Simulation summary

[RPBE-D3//r2SCAN+rVV10] pyrrole adsorbed on amorphous SiO2 with 2.1 OSiMe3 and 2.1 OH per nm², molecular adsorption, coverage 0.69 nm⁻² (remark: not checked against measurements; distant slab atoms move, so it may depend on the cell's size; one small patch, and a learned potential made the glass; the surface is metastable, as it has a lower form): adsorption energy (negative if bound) = -0.54 eV